Simulation summary

According to r2SCAN+rVV10, Sr-substituted polar orthorhombic ZrO2 with Sr on 3.12% of cation sites and 1.56% of the O sites vacant to compensate it (epitaxially strained to the (001) plane of the polar phase at -1% biaxial strain, in its own lowest-energy orientation, single Zr31SrO63 SQS) has an ECN of Sr of 6.3, a mean Sr bond length of 2.435 Å, an ECN of Zr of 6.7, a mean Zr bond length of 2.136 Å, an ECN of O of 3.4 and a mean O bond length of 2.136 Å.